First-principles data

* orthorhombic In4Se3S (No. 25), point defect S_Se× (site 3 of 3), 32-site supercell, all Δμ = 0 relative to the elemental phases: PET-OMAD-S+D3(BJ) (machine-learned potential) E_form -0.3 eV
* MnCoPt2Ni2 (P2/m), (001) surface, 19.0 Å film: PBEsol+SOC WF 5.1 eV